compound & symmetry & system & method & energy relative to the P3 order [meV/atom] \\
\hline
GeSi3O8 & P321 & P321 atomic arrangement with 50% mixed pairs & MACE-MPA-0+D3(BJ) (machine-learned potential) & -0.062 \\
ZrTiSi2O8 & P321 & P321 atomic arrangement with 0% mixed pairs & rigid-ion Morse (force field) & 2.784 \\